Simulation summary

single Ru_Al defect 2.9 Å beneath the Al-terminated NiAl(100) surface by RPBE on rescaled rev-vdW-DF2 geometries (remark: the same calculation in rev-vdW-DF2 missed its lab check on pure metals; the clean slab may be magnetic) → substitution energy (Ru taken from solid Ru, Al returned to solid Al) 1.30 eV
B on Ta's site in amorphous Ta39Al14N47, mean over sites by PBEsol on r2SCAN geometries (remark: not checked against measurements; a learned potential made the glass) → substitution energy (against bulk B and bulk Ta) 1.94 eV
Pt on one Si site 5.1 Å below the Si-terminated C49-TiSi2(021) surface, a < c < b axis convention by BEEF-vdW on rescaled rev-vdW-DF2 geometries (remark: the same calculation in rev-vdW-DF2 missed its lab check on pure metals; the real surface would probably be partly covered by its own adatoms) → substitution energy (Pt taken from solid Pt, Si returned to solid Si) -0.17 eV
Pt_Ru substitutional defect in amorphous Ru50Ta50, averaged over the different sites by r²SCAN (remark: not checked against measurements; a learned potential made the glass; only 2 sites gave a value) → substitution energy (against bulk Pt and bulk Ru) -0.77 eV
one Pd atom filling a single Si vacancy 0.4 Å beneath the Sc-terminated (010) facet of ScSi, axes c < a < b by BEEF-vdW on rescaled rev-vdW-DF2 geometries (remark: the same calculation in rev-vdW-DF2 missed its lab check on pure metals) → substitution energy (Pd taken from solid Pd, Si returned to solid Si) 0.35 eV
Mn in place of one Ru atom in the top plane of the stepped Ru(10-15) surface by RPBE on rescaled rev-vdW-DF2 geometries (remark: the same calculation in rev-vdW-DF2 missed its lab check on pure metals) → substitution energy (Mn taken from a free Mn atom, Ru returned to solid Ru) -3.73 eV, segregation energy (from the like site 3.9 Å deep, negative if this site is favored) -0.48 eV
Rh(110) with one top-layer Rh atom replaced by Sc by RPBE on rescaled rev-vdW-DF2 geometries (remark: the same calculation in rev-vdW-DF2 missed its lab check on pure metals) → substitution energy (Sc taken from solid Sc, Rh returned to solid Rh) -2.70 eV
Rh_Ru in RuSi(110) (CsCl type, Ru/Si termination, depth 0.2 Å) by RPBE on rescaled rev-vdW-DF2 geometries (remark: the same calculation in rev-vdW-DF2 missed its lab check on pure metals) → substitution energy (Rh taken from solid Rh, Ru returned to solid Ru) -0.48 eV, segregation energy (from the like site 4.2 Å deep, negative if this site is favored) -0.41 eV